Crystal & Case & Theory & Remark & Arrhenius activation energy of the gaseous product's desorption step, 250 °C [eV] & Base-10 logarithm of the product desorption rate constant in s⁻¹ at 250 °C \\
\hline
amorphous-like RuO$_{2}$ layer on Ru(0001) with 3.8 surface OH per nm² (modelling Ru's native oxide) & reaction OH* + AcOH → OAc* + H2O (AcOH = acetic acid), 1.57 nm² cell, gas at 10 Pa & transition-state theory on rev-vdW-DF2//r²SCAN+rVV10 & not checked against measurements; an upper limit; its electronic state is in doubt; one patch of a glass that a learned potential made; the path is probably at a poor site & 0.70 & 9.8 \\